DFT results

Formula, Symmetry, Case, Method, Density of states within about 0.2 eV of the Fermi energy [states/eV per atom], Spin polarization around the Fermi energy [%], Maximum local spin moment [μB]
ScFe4Si2, P42/mnm, "(001) surface, 3.7 Å film", hybrid DFT (HSE06), 0.339, -98.90, 3.148